SCAN predicts that TaWSi2C4 in P3m1 has a D(E) averaged from about 0.2 eV below to about 0.2 eV above EF of 0.285 states/eV per atom.

HSE06 gives Ag2InSbSe4 in I-4m2 (-0.5% biaxial strain in the (001) plane) a D(E) averaged from about 0.2 eV below to about 0.2 eV above EF of 0.159 states/eV per atom.